Simulation summary

crystal; symmetry; method; remark; result
Sr3Ta2O8; C2/c, no. 15; DFT (r2SCAN); -; "C11 129 GPa; C12 80.9 GPa; C13 55.2 GPa; C22 158 GPa; C23 81.4 GPa; C33 163 GPa"
La2Pd3Ge5; Ibam, no. 72; DFT (r2SCAN); -; "C11 175 GPa; C12 86.6 GPa; C13 74.6 GPa; C22 159 GPa; C23 74.3 GPa; C33 154 GPa"
FeGaIrO6; P-31c, no. 163; r²SCAN+U; -; "C11 351 GPa; C12 155 GPa; C13 129 GPa; C33 233 GPa; C44 95.0 GPa; C15 -12.2 GPa"
Cu4Au3Al; Immm, no. 71; DFT (r2SCAN); -; "C44 59.0 GPa; C55 70.0 GPa; C66 63.4 GPa"
La2CuScTe5; Cmc2_1, no. 36; r²SCAN+rVV10; -; "C11 109 GPa; C12 37.3 GPa; C13 41.3 GPa; C22 93.1 GPa; C23 35.8 GPa; C33 86.2 GPa"
Tb2CoGe2; C2/m, no. 12; DFT (r2SCAN); -; "C44 67.6 GPa; C55 50.9 GPa; C66 59.5 GPa; C15 -10.9 GPa; C25 9.9 GPa; C35 5.6 GPa"
Co3Ge7; Im-3m, no. 229; DFT (r2SCAN); -; "C11 264 GPa; C12 76.7 GPa; C44 69.6 GPa"
Gd5Ru2O12; C2/m, no. 12; DFT (r2SCAN); -; C46 6.2 GPa
Cu3Ti2Ta2O12; C2/m, no. 12; DFT (r2SCAN); -; "C11 370 GPa; C12 118 GPa; C13 195 GPa; C22 457 GPa; C23 132 GPa; C33 385 GPa"
PbMg2Cl6; P-31m, no. 162; r²SCAN+rVV10; -; "C11 68.8 GPa; C12 33.5 GPa; C13 30.3 GPa; C33 49.5 GPa; C44 21.0 GPa; C15 9.0 GPa"
CrFe2Ni; I-4m2, no. 119; DFT (r2SCAN); -; "C11 206 GPa; C12 147 GPa; C13 113 GPa; C33 235 GPa; C44 100 GPa; C66 141 GPa"
Y2Mn3RuGe4; P-4m2, no. 115; DFT (r2SCAN); -; "C11 179 GPa; C12 63.6 GPa; C13 66.8 GPa; C33 186 GPa; C44 67.2 GPa; C66 67.9 GPa"
Rh3PdPt4; I4/mmm, no. 139; DFT (r2SCAN); -; "C11 324 GPa; C12 183 GPa; C13 181 GPa; C33 317 GPa; C44 114 GPa; C66 128 GPa"
PdV2S6; C2/m, no. 12; r²SCAN+rVV10; -; C46 -2.5 GPa
Y2GaSn; Amm2, no. 38; DFT (r2SCAN); -; "C11 136 GPa; C12 51.0 GPa; C13 28.4 GPa; C22 123 GPa; C23 36.7 GPa; C33 159 GPa"
C16H12Cd3N2O16; P-1, no. 2; r²SCAN+rVV10; -; "C24 2.4 GPa; C25 -0.5 GPa; C26 11.2 GPa; C34 -4.8 GPa; C35 -5.0 GPa; C36 9.1 GPa"
CuZn(OH)3Cl; P21/m; r²SCAN+rVV10; -; C46 1.2 GPa
Au2PtIn; P4/mmm, no. 123; DFT (r2SCAN); -; "C11 182 GPa; C12 161 GPa; C13 145 GPa; C33 175 GPa; C44 8.3 GPa; C66 35.9 GPa"
MgCoP; P4/nmm, no. 129; DFT (r2SCAN); -; "C11 215 GPa; C12 53.1 GPa; C13 74.8 GPa; C33 213 GPa; C44 75.1 GPa; C66 75.6 GPa"
MnRu6Ga5; Cmmm, no. 65; DFT (r2SCAN); -; "C11 389 GPa; C12 112 GPa; C13 169 GPa; C22 386 GPa; C23 169 GPa; C33 339 GPa"
Ca6GaAl2; Immm, no. 71; DFT (r2SCAN); -; "C44 14.2 GPa; C55 15.9 GPa; C66 21.8 GPa"
RbAg2FeV2O8; P-3, no. 147; r²SCAN+U; -; C15 -3.9 GPa
FeP3; P-1, no. 2; DFT (r2SCAN); -; "C11 342 GPa; C12 64.5 GPa; C13 37.7 GPa; C22 336 GPa; C23 58.5 GPa; C33 376 GPa"
Ti4Fe2In5; P2/m; DFT (r2SCAN); -; C46 1.4 GPa
Ta4SnC2P; P-6m2, no. 187; DFT (r2SCAN); -; "C11 331 GPa; C12 119 GPa; C13 169 GPa; C33 337 GPa; C44 125 GPa"
Zr2TiPd4As4; Pm, no. 6; DFT (r2SCAN); -; C46 -1.0 GPa
Mg3ZrPt2; Pmc2_1, no. 26; DFT (r2SCAN); -; "C11 127 GPa; C12 86.4 GPa; C13 92.9 GPa; C22 151 GPa; C23 67.7 GPa; C33 123 GPa"
Ag9ZnIn2; P4/mmm; DFT (r2SCAN); -; "C11 110 GPa; C12 88.2 GPa; C13 89.6 GPa; C33 106 GPa; C44 44.6 GPa; C66 38.5 GPa"
LaCuGa2; Cmmm, no. 65; DFT (r2SCAN); -; "C44 57.3 GPa; C55 42.5 GPa; C66 62.5 GPa"
Ca2GaRhO5; Cmc21; DFT (r2SCAN); -; "C44 54.1 GPa; C55 38.7 GPa; C66 60.6 GPa"
Cu2InAlSe3S; P1; DFT (r2SCAN); -; "C45 0.3 GPa; C46 0.1 GPa; C56 -0.6 GPa"
Pt4Cu2In2B; I4/mmm, no. 139; DFT (r2SCAN); elastically unstable; "C11 178 GPa; C12 241 GPa; C13 152 GPa; C33 215 GPa; C44 19.2 GPa; C66 39.8 GPa"